Calculated properties

| Compound | Symmetry | Case | Method | Remark | A_iso(¹⁷⁷Hf) [MHz] | ¹⁷⁷Hf anisotropic hyperfine parameter b (A∥ = a + 2b) [MHz] |
|---|---|---|---|---|---|---|
| HfO2 | Pca21 | C on O's site next to a vacancy of O, charge +3, spin 1/2, on the O site with 3 Hf at a mean 2.10 Å and the O site with 4 Hf at a mean 2.18 Å, about C1 symmetry, nucleus: Hf with 6 O at 2.03 to 2.22 Å and 1 C at 2.32 Å, 2.32 Å from the atom with the most spin | HSE06 hybrid DFT | the electron may be partly the host's own; the isotropic part lacks core polarization | -11.9 | 2.22 |